Calculated properties

- bare anatase TiO2(101), surface Ti atom (bonded to 5 O, and to O of the adsorbate; 0.7 Å below the adsorbate-free surface's top heavy atom) beside intact adsorbed acetic acid, coverage 0.86 per nm²: r2SCAN ΔSCF on r2SCAN+rVV10 geometries (remark: less sure for a transition metal in a compound) E_B(Ti 2p3/2) − E_B(substrate Ti 2p3/2) 0.15 eV, initial-state contribution to the Ti 2p3/2 core-level shift relative to the substrate peak -0.03 eV, Ti 2p3/2 final-state shift vs. the substrate line 0.18 eV